[r2SCAN-D4//ωB97X-D3(BJ)] e + RuH2F → H + RuHF+ + 2e (dissociative ionization, gas phase) (remark: not checked against measurements; a species has a lower, rearranged form): 0 K thermochemical limit for the reaction = 11.29 eV
[r2SCAN-D4/SMD//B3LYP-D4] the aqueous cleavage of the Si-N bond of Si(OH)2-NH in the ring Si(OH)2NH(SiH2NH)3 (a cluster model of silicon nitride) by H3PO4, 3 further explicit waters, etchant at 1 mol/L, associative path (remark: this method missed its lab check; ωB97M-V's Si-N barriers are far below those from measured etch rates): Gibbs free energy barrier at 25 °C (largest rise from the reactants or any preceding minimum) = 34.3 kJ mol⁻¹, log10 of the per-bond transition state theory rate in s⁻¹ at 25 °C in 1 M etchant = 6.8
[PBE0-D3(BJ)//ωB97X-D3(BJ)] gaseous W(CO)4⁺, doublet, cation of: tetracarbonyltungsten: change in electronic energy from doublet to quartet = 0.41 eV
[rev-vdW-DF2] BH2 adsorbed on the Mo(110) surface precovered with 23.2 × 10^14 B atoms/cm², lateral cell area: 1.12 nm² (remark: this method missed its lab check on clean surfaces; an adsorbed state may be short-lived): energy of formation from BH3(g) and H2(g) = -1.68 eV, change in E_ads with respect to the pristine surface (positive = less strongly bound) = 0.79 eV
[r2SCAN+rVV10] amorphous SiO2 surface carrying 4.1 × 10¹⁴ OH/cm², band of the bend of OH bonded to Si (3 modes per cell) at the reacting site after the step O-H* + HfCl4 → O-HfCl3* + HCl, A_cell = 1.5 nm² (remark: not checked against measurements; one small patch, and a learned potential made the glass; the product may have lower forms): IR band intensity per simulation cell (electric field along the surface normal) = 34 km/mol
[r2SCAN ΔSCF] a-InGaZnO (In:Ga:Zn = 2:1:1), O atom (of a hydroxyl; neighbours Ga at 2.06 Å (which has 5 O), In at 2.12 Å (5 O), Zn at 2.21 Å (4 O); H at 0.980 Å; 0.98 Å from the defect) at interstitial H (charge -1; as a hydroxyl; nearest metals In at 2.5 Å, Zn at 2.6 Å, Ga at 2.6 Å, In at 2.6 Å and In at 3.0 Å) (remark: a learned potential made the glass; it may ionize in a larger cell; metals trap two of the electrons, and in HSE06 such forms are almost never as stable as charge +1; includes a lasting rearrangement of the glass; without the cell's charged background, about 0.2 eV higher per unit of positive charge): core-electron binding energy shift ΔCEBE of O 1s from the O mean in the defect-free film = 1.27 eV
[DFT-r2SCAN] Si4O5N2/Si(001) interface with a nearby nitrogen vacancy, distance to interface 2 = 3.0 Å, in a-Si4O5N2, Si coordination number 3 (remark: one site in one model; shallow levels aren't counted; the defect moves or rebonds away from this site): energetically favored charge state with EF at the VBM of silicon = 1 e, thermodynamically stable charge state for EF at the Si CBM = -1 e
[transition-state theory on CCSD(T)//PBE0-D3(BJ)] gas-phase reaction As(NMe2)3 + H2O → As(NMe2)2(OH) + HNMe2 (remark: not checked against measurements; the barrier from the reactants' complex may be much higher): log10 of the reaction frequency per molecule (s⁻¹) in 100 Pa of co-reactant at 200 °C = -6.6, log10 of the reaction frequency per molecule (s⁻¹) in 100 Pa of co-reactant at 300 °C = -5.0, log10 of the reaction frequency per molecule (s⁻¹) in 100 Pa of co-reactant at 400 °C = -3.9